First-principles data

an O-site vacancy near the SiO<sub>2</sub> (nitrided)/SiC (4H, polar faces) interface (4.3 Å into the amorphous SiO2 from interface 2, the C face, (000-1), of 4H-SiC against nitrided SiO2, at a site bonded to 2 Si, Fermi level at the VBM of 4H-SiC, against O2 molecules) was studied in DFT-HSE06 (remark: one site in one model; not converged with the cell's size; not checked against measurements), where its defect formation energy E<sub>f</sub> for q = +2 equals 5.31 eV.
Within RPBE//rev-vdW-DF2, Ir(PF<sub>3</sub>)<sub>3</sub> adsorbed on the Ir(111) surface (remark: the same calculation in rev-vdW-DF2 missed its lab check; some starts fell apart, so it may be short-lived) is found to have an energy of formation from Ir(s), HF(g), PH<sub>3</sub>(g) and H<sub>2</sub>(g) of -5.23 eV.
Within optB88-vdW//rev-vdW-DF2, further H atom added to Mo(110) with an existing H coverage of 4.6 atoms nm⁻² (simulation cell of 1.75 nm² in the surface plane) (remark: the same calculation in rev-vdW-DF2 missed its lab check on clean surfaces) is found to have a formation energy relative to H<sub>2</sub>(g) of -0.70 eV.
Within rev-vdW-DF2, CH3NC adsorbed on Ru/Si-terminated CsCl-type RuSi(110) (remark: this method missed its lab check) is found to have an E<sub>f</sub> [CH<sub>4</sub>(g)/NH<sub>3</sub>(g)/H<sub>2</sub>(g) reference] of 2.55 eV.
Within DD-PBE0, amorphous indium gallium zinc oxide (In:Ga:Zn = 1:2:1 in atomic ratio) with interstitial oxygen (site whose q = 0 optimized structure is a peroxide, cation distances 2.03 Å (Zn) and 2.17 Å (In) for one O, 2.18, 2.25 and 2.52 Å (all In) for the other, n-type limit with E<sub>F</sub> at the CBM, ½O<sub>2</sub> reservoir) (remark: a learned potential made the glass; not checked against measurements, and a related check on crystals missed; a single hole may be bound too weakly; one site in one model) is found to have an E^f (q = -1) of -0.98 eV.
CF adsorbed on the Cu(111) surface was studied in optB88-vdW//rev-vdW-DF2 (remark: the same calculation in rev-vdW-DF2 missed its lab check), where its E<sub>f</sub> [CH<sub>4</sub>(g)/HF(g)/H<sub>2</sub>(g) reference] equals 3.05 eV.
Within RPBE//rev-vdW-DF2, Mo(NH)F<sub>3</sub>/β-Mo<sub>2</sub>N(001) (mixed Mo/N termination) (remark: the same calculation in rev-vdW-DF2 missed its lab check) is found to have an energy of formation from Mo(s), HF(g), NH<sub>3</sub>(g) and H<sub>2</sub>(g) of -3.25 eV.
Within HISS, vacant O site near the boundary between non-crystalline HfO<sub>2</sub> and non-crystalline InGaZn<sub>4</sub>O<sub>7</sub> (site with 2 Hf and 1 Zn neighbors in amorphous HfO<sub>2</sub>, 0.2 Å away from interface 1, electron chemical potential at the a-InGaZn<sub>4</sub>O<sub>7</sub> VBM, with respect to O<sub>2</sub> molecules) (remark: one site in one model; not checked against measurements) is found to have a defect formation energy E<sub>f</sub> for q = 0 of 6.20 eV.
adsorbed CH<sub>3</sub>C(CH<sub>2</sub>)N on Al-terminated θ-CuAl<sub>2</sub>(001) was studied in rev-vdW-DF2 (remark: this method missed its lab check), where its E<sub>f</sub> [CH<sub>4</sub>(g)/NH<sub>3</sub>(g)/H<sub>2</sub>(g) reference] equals 1.75 eV.
Within r2SCAN+rVV10//rev-vdW-DF2, CH<sub>3</sub>CH(CH<sub>3</sub>)NCHCNC(CH<sub>2</sub>)CH<sub>3</sub> on Ni-terminated delta-Ni<sub>2</sub>Si(100) (axes b < a < c) (remark: the same calculation in rev-vdW-DF2 missed its lab check) is found to have an E<sub>f</sub> [CH<sub>4</sub>(g)/NH<sub>3</sub>(g)/H<sub>2</sub>(g) reference] of 8.03 eV.
Within rev-vdW-DF2, CH2CHC adsorbed on Co(0001) (remark: this method missed its lab check) is found to have a formation energy with CH<sub>4</sub>(g) and H<sub>2</sub>(g) as reference states of 2.95 eV.
SiCl2SiCl3 adsorbed on Ni/Si-terminated NiSi(111) precovered with 2.6 Si per nm² (1.16 nm² cell) was studied in optB88-vdW//rev-vdW-DF2 (remark: the same calculation in rev-vdW-DF2 missed its lab check on clean surfaces), where its E<sub>f</sub> [HCl(g)/SiH<sub>4</sub>(g)/H<sub>2</sub>(g) reference] equals -5.25 eV and its ΔE<sub>ads</sub> relative to the clean surface (positive = weaker adsorption) equals 0.34 eV.
H interstitial near the amorphous SiO<sub>2</sub>/amorphous InGaZnO<sub>4</sub> interface (z = 6.0 Å into a-SiO<sub>2</sub> (z = 0 at interface 2), nearest bonded atoms 1 O at q = +1 and 1 Si at q = -1, ε<sub>F</sub> = ε<sub>VBM</sub> of a-InGaZnO<sub>4</sub>, μ set by molecular H<sub>2</sub>) was studied in DFT-HSE06 (remark: one site in one model; not checked against measurements), where its defect formation energy E<sub>f</sub> for q = 0 equals 2.35 eV.
Me-amd adsorbed on Ru(10-15) (Me-amd: N,N'-dimethylacetamidinate) was studied in optB88-vdW//rev-vdW-DF2 (remark: the same calculation in rev-vdW-DF2 missed its lab check), where its E<sub>f</sub> [CH<sub>4</sub>(g)/NH<sub>3</sub>(g)/H<sub>2</sub>(g) reference] equals 1.81 eV.
Within DD-PBE0, a substitutional fluorine impurity (F_O) in an amorphous oxide of In and Zn in the atomic ratio 1:5 (threefold O site in the pristine host with Zn at 1.94 Å and In at 2.09 and 2.25 Å, E<sub>F</sub> = E<sub>C</sub>, ½F<sub>2</sub> and ½O<sub>2</sub> as references) (remark: a learned potential made the glass; not checked against measurements; one site in one model; may include the glass's own relaxation) is found to have an E^f (q = +1) of -1.17 eV.
Si atom adsorbed on the Al-terminated RuAl(100) surface was studied in RPBE//rev-vdW-DF2 (remark: the same calculation in rev-vdW-DF2 missed its lab check), where its formation energy with SiH<sub>4</sub>(g) and H<sub>2</sub>(g) as reference states equals 0.08 eV.